Cu2SiO3 [Cmc2_1, no. 36], Ga substitutional on Si, on 1 of 6 sublattice sites / PBEsol (remark: doubtful: the moment doesn't fit the electron count, so bands are partly filled on this k-mesh) / net spin magnetic moment per cell 0.511 Bohr magnetons / largest on-site spin moment 0.050 Bohr magnetons
SrCaMnSe3 [Cmcm, no. 63], Fe substitutional on Mn, on 1 of 6 sublattice sites / r2SCAN+rVV10 (remark: not the ground state) / net spin magnetic moment per cell 29 Bohr magnetons / largest on-site spin moment 4.315 Bohr magnetons
cubic barium difluoride [Fm-3m, no. 225], neutral H interstitial, 24 atoms per supercell / MGGAC / net spin magnetic moment per cell 1 Bohr magnetons / largest on-site spin moment 0.378 Bohr magnetons
mcbirneyite (copper(II) orthovanadate), Si substitutional on vanadium, on 1 of 4 sublattice sites / optPBE-vdW (remark: doubtful: the moment doesn't fit the electron count, so bands are partly filled on this k-mesh) / net spin magnetic moment per cell 4.006 Bohr magnetons / largest on-site spin moment 0.563 Bohr magnetons
aluminium nitride, Li substitutional on Al, on 1 of 36 sublattice sites / LDA / net spin magnetic moment per cell 2 Bohr magnetons / largest on-site spin moment 0.309 Bohr magnetons
BaLaMnNbO6 [P1, no. 1], neutral O vacancy (site 1 of 6), 30 atoms per supercell / r2SCAN+rVV10 (remark: not the ground state) / net spin magnetic moment per cell 15 Bohr magnetons / largest on-site spin moment 4.250 Bohr magnetons
CsBi2Br7 [P-1, no. 2], Pb substitutional on Bi (site 2 of 2), on 1 of 8 sublattice sites / LDA / net spin magnetic moment per cell 1 Bohr magnetons / largest on-site spin moment 0.198 Bohr magnetons
Y2V2O7 [C2/m, no. 12], N substitutional on O (site 3 of 3), on 1 of 21 sublattice sites / r2SCAN / net spin magnetic moment per cell 5 Bohr magnetons / largest on-site spin moment 1.176 Bohr magnetons
ScMnO3 [P21/c], S substituting for O (site 1 of 3), 1 in 24 / r2SCAN (remark: not the ground state) / net spin magnetic moment per cell 32 Bohr magnetons / largest on-site spin moment 3.492 Bohr magnetons
Na3CrH6 [R-3, no. 148], Zn substitutional on Cr, on 1 of 7 sublattice sites / r2SCAN / net spin magnetic moment per cell 19 Bohr magnetons / largest on-site spin moment 2.287 Bohr magnetons
calcium difluoride [Pnma, no. 62], Na substitutional on Ca, on 1 of 8 sublattice sites / r2SCAN+D3(BJ)-ATM / net spin magnetic moment per cell 1 Bohr magnetons / largest on-site spin moment 0.232 Bohr magnetons
Cs2NaErCl6 [Fm-3m, no. 225], La substitutional on Er, on 1 of 4 sublattice sites / HSE06 / net spin magnetic moment per cell 9 Bohr magnetons / largest on-site spin moment 2.958 Bohr magnetons
CrRu2Co [P4/mmm, no. 123], neutral Ru on the Cr site, 32 atoms per supercell / PBEsol (remark: doubtful) / net spin magnetic moment per cell 0.978 Bohr magnetons
Zn2PBr [I-42d, no. 122], neutral P on the Br site, 32 atoms per supercell / LDA (remark: doubtful: the moment doesn't fit the electron count, so bands are partly filled on this k-mesh) / net spin magnetic moment per cell 0.663 Bohr magnetons / largest on-site spin moment 0.077 Bohr magnetons
TlSe-type InGaTe2 [I4/mcm], Nb substituting for Ga, 1 in 8 / r2SCANh (remark: doubtful) / net spin magnetic moment per cell 2 Bohr magnetons
orthorhombic calcium titanium trioxide [Pnma, no. 62], Bi substitutional on Ti, on 1 of 8 sublattice sites / LDA (remark: doubtful) / net spin magnetic moment per cell 0.005 Bohr magnetons / largest on-site spin moment 0.000 Bohr magnetons